| crystal | symmetry | case | method | remark | substitution energy [eV] |
|---|---|---|---|---|---|
| VN | P6_3/mmc | vanadium-site Mn (Mn_V), 1-in-18 replacement | GGA-PBEsol | doubtful: it includes the strain energy of another functional's geometry | 1.50 |